{"formula": "calcite-type InBO3", "case": "point defect Mg_In", "xc": "r2SCAN with HSE06 band edges", "remark": "further charges may be stable", "emission width at 300 K (electron capture at charge 0) [eV]": 0.78}
{"formula": "zinc-blende CdS", "sg": "F-43m", "case": "N on S's site", "xc": "hybrid DFT (HSE06)", "emission width at 300 K (electron capture at charge 0) [eV]": 0.43}
{"formula": "MgO", "sg": "Fm-3m", "case": "O vacancy", "xc": "hybrid DFT (HSE06)", "remark": "further charges may be stable", "emission width at 300 K (hole capture at charge 0) [eV]": 0.73}
{"formula": "KNaTe", "sg": "Pnma, orthorhombic", "case": "point defect N_Te", "xc": "r2SCAN+rVV10 with HSE06 band edges", "emission width at 300 K (hole capture at charge -1) [eV]": 0.40}
{"formula": "Li2Pt(IO3)6", "sg": "P3, trigonal", "case": "point defect O_i", "xc": "r2SCAN with HSE06 band edges", "emission width at 300 K (hole capture at charge -2) [eV]": 0.41}
{"formula": "Na5Hf2F13", "sg": "C2/m, monoclinic", "case": "point defect F_i", "xc": "r2SCAN with HSE06 band edges", "remark": "further charges may be stable", "emission width at 300 K (electron capture at charge 0) [eV]": 0.92}
{"formula": "cubic K3Sb", "case": "point defect V_Sb", "xc": "r2SCAN+rVV10 with HSE06 band edges", "emission width at 300 K (electron capture at charge +2) [eV]": 0.29}
{"formula": "Mg2CdTe3", "sg": "Cc, monoclinic", "case": "point defect Li_Mg, site 4a at 0.0 0.25 0.5", "xc": "r2SCAN+rVV10 with HSE06 band edges", "remark": "further charges may be stable", "emission width at 300 K (electron capture at charge 0) [eV]": 0.37}
{"formula": "Mg2Al2Se5", "sg": "P-3m1, trigonal", "case": "point defect V_Al", "xc": "r2SCAN+rVV10 with HSE06 band edges", "emission width at 300 K (hole capture at charge -3) [eV]": 0.29}
{"formula": "BaIn2O4", "sg": "P21/m", "case": "In vacancy, site 2e at 0.84 0.25 0.89", "xc": "r2SCAN with HSE06 band edges", "emission width at 300 K (electron capture at charge -2) [eV]": 0.57}
{"formula": "Ag2InAlO4", "sg": "P-3m1, trigonal", "case": "point defect V_Ag", "xc": "r2SCAN with HSE06 band edges", "remark": "further charges may be stable", "emission width at 300 K (electron capture at charge 0) [eV]": 0.55}
{"formula": "InAsS3", "sg": "Pnma, orthorhombic", "case": "point defect S_i", "xc": "r2SCAN+rVV10 with HSE06 band edges", "remark": "further charges may be stable", "emission width at 300 K (electron capture at charge +1) [eV]": 0.33}
{"formula": "PdSO4", "sg": "C2/c, monoclinic", "case": "point defect Li_i", "xc": "r2SCAN with HSE06 band edges", "remark": "further charges may be stable", "emission width at 300 K (hole capture at charge 0) [eV]": 0.52}
{"formula": "alpha-Si3N4", "case": "point defect Nb_Si, site 6c at 0.08 0.51 0", "xc": "hybrid DFT (HSE06)", "emission width at 300 K (electron capture at charge +1) [eV]": 0.66}
{"formula": "Rb2PtCl6", "sg": "Fm-3m, cubic", "case": "point defect Ba_Rb", "xc": "r2SCAN+rVV10 with HSE06 band edges", "remark": "further charges may be stable", "emission width at 300 K (hole capture at charge 0) [eV]": 0.53}
{"formula": "SbO(AsO4)", "sg": "P212121, orthorhombic", "case": "point defect N_O, site 4a at 0.19 0.02 0.81", "xc": "r2SCAN with HSE06 band edges", "remark": "further charges may be stable", "emission width at 300 K (hole capture at charge -1) [eV]": 0.69}
{"formula": "In3AsSe6", "sg": "P-1, triclinic", "case": "point defect V_Se, site 2i at 0.26 0.95 0.09", "xc": "r2SCAN+rVV10 with HSE06 band edges", "remark": "further charges may be stable", "emission width at 300 K (electron capture at charge +1) [eV]": 0.40}
{"formula": "BaSm2PtO5", "sg": "P4/mbm, tetragonal", "case": "point defect Pt_Ba", "xc": "r2SCAN with HSE06 band edges", "emission width at 300 K (hole capture at charge -2) [eV]": 0.40}
{"formula": "ordered Sc0.125Al0.875N", "sg": "Cm, monoclinic", "case": "point defect C_N, site 4b at 0.03 0.26 0.18", "xc": "hybrid DFT (HSE06)", "emission width at 300 K (electron capture at charge 0) [eV]": 0.60}
{"formula": "MgGeN2", "sg": "Cm", "case": "C on N's site, site 2a at 0.2 0 0.09", "xc": "r2SCAN with HSE06 band edges", "emission width at 300 K (electron capture at charge 0) [eV]": 0.51}
{"formula": "Zn3GaAlSe6", "sg": "R3, rhombohedral", "case": "point defect V_Zn", "xc": "r2SCAN with HSE06 band edges", "emission width at 300 K (hole capture at charge -2) [eV]": 0.29}
{"formula": "stibnite Sb2S3", "sg": "Pnma, orthorhombic", "case": "point defect S_i", "xc": "r2SCAN+rVV10 with HSE06 band edges", "remark": "further charges may be stable", "emission width at 300 K (electron capture at charge +4) [eV]": 0.31}
{"formula": "CdZnGe2P4", "sg": "I-4", "case": "Zn vacancy", "xc": "r2SCAN with HSE06 band edges", "remark": "further charges may be stable", "emission width at 300 K (electron capture at charge +1) [eV]": 0.24}
{"formula": "magnesite (MgCO3)", "sg": "R-3c", "case": "interstitial Li", "xc": "r2SCAN with HSE06 band edges", "remark": "further charges may be stable", "emission width at 300 K (hole capture at charge 0) [eV]": 1.11}
{"formula": "Ba3HfF10", "sg": "Cmcm, orthorhombic", "case": "point defect Ba_Hf", "xc": "r2SCAN with HSE06 band edges", "emission width at 300 K (electron capture at charge -1) [eV]": 0.52}
{"formula": "alpha-MoO3", "case": "point defect Cr_Mo", "xc": "r2SCAN+rVV10 with HSE06 band edges", "emission width at 300 K (hole capture at charge -1) [eV]": 0.64}
{"formula": "K4Na2Si6O15", "sg": "C2/c, monoclinic", "case": "point defect F_O, site 8f at 0.14 0.11 0.62", "xc": "r2SCAN with HSE06 band edges", "emission width at 300 K (hole capture at charge -1) [eV]": 0.90}
{"formula": "Ruddlesden–Popper Nd2Ti2O5S2", "case": "point defect N_S", "xc": "r2SCAN with HSE06 band edges", "remark": "further charges may be stable", "emission width at 300 K (electron capture at charge 0) [eV]": 0.57}
{"formula": "orthorhombic YF3", "sg": "Pnma, orthorhombic", "case": "point defect Li_i", "xc": "DD-RSH-CAM", "remark": "further charges may be stable", "emission width at 300 K (hole capture at charge 0) [eV]": 0.78}
{"formula": "Mg2Mo3O8", "sg": "P63mc, hexagonal", "case": "point defect Li_Mg, site 2b at 1/3 2/3 0", "xc": "r2SCAN with HSE06 band edges", "remark": "further charges may be stable", "emission width at 300 K (electron capture at charge 0) [eV]": 0.54}
{"formula": "ilmenite-type ZnTiO3", "sg": "R-3, rhombohedral", "case": "point defect Al_Zn", "xc": "r2SCAN with HSE06 band edges", "remark": "further charges may be stable", "emission width at 300 K (hole capture at charge 0) [eV]": 0.58}
{"formula": "SrSiN2", "sg": "P21/c, monoclinic", "case": "point defect C_N, site 4e at 0.28 0.73 0.12", "xc": "r2SCAN with HSE06 band edges", "emission width at 300 K (electron capture at charge 0) [eV]": 0.59}